First-principles data

| Compound | Method | Remark | ΔG_ads (harmonic approximation, 200 °C, 10 Pa) [eV] | ΔG_ads (harmonic approximation, 300 °C, 10 Pa) [eV] | ΔG_ads (harmonic approximation, 400 °C, 10 Pa) [eV] |
|---|---|---|---|---|---|
| Mo(321) slab with adsorbed atomic Br | RPBE//rev-vdW-DF2 | the same calculation in rev-vdW-DF2 missed its lab check on binding energies | -2.80 | -2.59 | -2.39 |
| O2 on the (10-11) surface of ruthenium | rev-vdW-DF2 | this method missed its lab check on binding energies; some starts fell apart, so it may be short-lived | -1.25 | -1.01 | -0.77 |
| AlH2(N(CH3)2) adsorbed on W(110) | RPBE//rev-vdW-DF2 | the same calculation in rev-vdW-DF2 missed its lab check on binding energies | -0.84 | -0.55 | -0.27 |
| CH3CCH adsorbed on Si-terminated MnP-type RhSi(011) (axes b < a < c) | r2SCAN+rVV10//rev-vdW-DF2 | the same calculation in rev-vdW-DF2 missed its lab check on binding energies | -0.93 | -0.65 | -0.38 |
| MoOCl2 on (110)-oriented tetragonal MoSi2 with a mixed Mo/Si terminating layer | rev-vdW-DF2 | this method missed its lab check on binding energies | -3.02 | -2.70 | -2.39 |
| Al(CH3CH(CH3)O)I2 fragment on the aluminum-terminated Al3Ti(110) surface | rev-vdW-DF2 | this method missed its lab check on binding energies | -1.44 | -1.14 | -0.84 |
| AlH2(N(CH3)2)* on mixed Al/Sc-terminated Al3Sc(111) | RPBE//rev-vdW-DF2 | the same calculation in rev-vdW-DF2 missed its lab check on binding energies | 0.29 | 0.56 | 0.84 |
| adsorbed SiI2 on Si-terminated NbSi2(10-12) | rev-vdW-DF2 | this method missed its lab check on binding energies; the surface itself rearranges; some starts fell apart, so it may be short-lived | -1.07 | -0.80 | -0.53 |
| cyclo[CH2CH2CH2CH2CH2]* on Si-terminated C54-TiSi2(111) | rev-vdW-DF2 | this method missed its lab check on binding energies | 0.74 | 0.97 | 1.19 |
| CH3F adsorbed on Ir(111) | optB88-vdW//rev-vdW-DF2 | the same calculation in rev-vdW-DF2 missed its lab check on binding energies | 0.71 | 0.90 | 1.09 |
| BH2OC(CH3)(CHC(CH3)(O)) adsorbate on Rh(111) | rev-vdW-DF2 | this method missed its lab check on binding energies; some starts fell apart, so it may be short-lived | -0.52 | -0.22 | 0.08 |
| CH2CCHCCH adsorbed on the (010) surface of NiSi with mixed Ni/Si termination (lattice parameters b < a < c) | RPBE//rev-vdW-DF2 | the same calculation in rev-vdW-DF2 missed its lab check on binding energies | -1.43 | -1.08 | -0.74 |